First-principles data

[DFT (PBEsol)] rhombohedral As1 Sb1 Sc1 Y1 (#160): density of states within about 0.2 eV of the Fermi level = 0.175 states/eV per atom, mean Fermi velocity = 7.002 10⁵ m/s, shear modulus (Hill average) = 43.79 GPa, Young's modulus (Hill average) = 110.5 GPa, elastic constant C11 = 129.7 GPa, elastic constant C12 = 41.66 GPa
[r²SCAN+SOC] orthorhombic Al1 Ge1 In2 La6 (#22): calculated band gap = 0.00 eV
[MACE-MPA-0 (machine-learned potential)] rhombohedral C2 N5 Nb4 Ta3 (#160): lowest optical phonon at the zone centre (negative if imaginary) = -49.07 cm⁻¹
[hybrid DFT (HSE06)] trigonal As2 La1 Li3 (#164): volume = 19.1 Å³ per atom